First-principles data

According to MACE-MPA-0 (machine-learned potential), LaSiGeNbO8 (I-4m2) has a Hill-averaged shear modulus G<sub>H</sub> of 36.57 GPa, a modulus of elasticity (Hill average) of 101.3 GPa, a C11 of 222.2 GPa, a C12 of 53.53 GPa, a C13 of 105.7 GPa and a C33 of 440.0 GPa.

At the PET-MAD-S 1.6+D3(BJ) (machine-learned potential) level, InSc<sub>2</sub>Y<sub>2</sub>N<sub>5</sub> (C2/m, no. 12) shows a Hill-averaged shear modulus G<sub>H</sub> of 119.4 GPa, a modulus of elasticity (Hill average) of 289.4 GPa, a Voigt-Reuss-Hill Poisson ratio ν<sub>VRH</sub> of 0.212, a longitudinal sound velocity v<sub>l</sub> (polycrystalline) of 7.466 km s⁻¹, a S-wave velocity of the polycrystalline material of 4.515 km s⁻¹ and a Debye temperature Θ<sub>D</sub> from the average sound velocity of 634.8 K.

According to PET-MAD-S 1.6+D3(BJ) (machine-learned potential), Ga<sub>3</sub>Se<sub>2</sub>S (Cm, no. 8) has a Hill-averaged shear modulus G<sub>H</sub> of 20.01 GPa and a modulus of elasticity (Hill average) of 50.25 GPa.

According to PET-OMAD-S (machine-learned potential), ordered In<sub>0.2</sub>Ga<sub>0.4</sub>Al<sub>0.4</sub>As (R3m, no. 160) has a Hill-averaged shear modulus G<sub>H</sub> of 32.65 GPa, a modulus of elasticity (Hill average) of 83.37 GPa, a Voigt-Reuss-Hill Poisson ratio ν<sub>VRH</sub> of 0.277, an empirical Vickers hardness estimate of 4.930 GPa, a longitudinal sound velocity v<sub>l</sub> (polycrystalline) of 4.719 km s⁻¹ and a S-wave velocity of the polycrystalline material of 2.622 km s⁻¹.

At the CHGNet 0.3.0 (machine-learned potential) level, platinum (Fm-3m, no. 225) shows a Hill-averaged shear modulus G<sub>H</sub> of 27.32 GPa, a modulus of elasticity (Hill average) of 78.93 GPa, a C11 of 256.3 GPa, a C12 of 226.6 GPa, a C44 of 41.13 GPa and a Voigt-Reuss-Hill Poisson ratio ν<sub>VRH</sub> of 0.444. In the lab, it shows a shear modulus of 61 GPa (fcc, commercial purity), a Young's modulus of 172 GPa (293 K), a C11 of 347 GPa (cubic, single crystal, 298 K), a C12 of 251 GPa (fcc), a C44 of 76.5 GPa (fcc) and a Poisson's ratio of 0.39.

At the MACE-MPA-0 (machine-learned potential) level, ordered Sr<sub>0.5</sub>Ca<sub>0.5</sub>Br<sub>2</sub> (R-3m, no. 166) shows a Hill-averaged shear modulus G<sub>H</sub> of 7.77 GPa, a modulus of elasticity (Hill average) of 21.48 GPa, a C11 of 41.10 GPa, a C12 of 21.40 GPa, a C13 of 28.38 GPa and a C33 of 35.09 GPa.

According to MACE-MPA-0 (machine-learned potential), SnSi<sub>2</sub>Ge<sub>3</sub> (P3m1, no. 156) has a Hill-averaged shear modulus G<sub>H</sub> of 29.99 GPa, a modulus of elasticity (Hill average) of 78.04 GPa, a C11 of 107.3 GPa, a C12 of 44.18 GPa, a C13 of 42.29 GPa and a C33 of 117.4 GPa.

According to Stillinger-Weber (force field), ordered Cd<sub>0.6</sub>Zn<sub>0.4</sub>S<sub>0.4</sub>Se<sub>0.6</sub> (Cm, no. 8) has a Hill-averaged shear modulus G<sub>H</sub> of 34.99 GPa and a modulus of elasticity (Hill average) of 89.03 GPa.